First-principles data

MoReS3Se [Pmm2, #25] by optB88-vdW (remark: doubtful: it includes the strain energy of another functional's geometry) => E_form -0.70 eV per atom
MoReTe4 [P-6m2] by rVV10 => magnetic moment per atom 0.08 μB/atom